Simulation summary

| Crystal | Space group | System | Functional | Result |
|---|---|---|---|---|
| orthorhombic Zn₄SSe₃ | Amm2 | -1.5% strain along the [010] axis, no transverse cell relaxation | r²SCAN | effective mass of electrons 0.15 m₀ |
| scheelite-type SmAsO₄ | - | +1.6% biaxial strain parallel to (001) | GGA-PBEsol | average volume per atom 12.4 Å³/atom |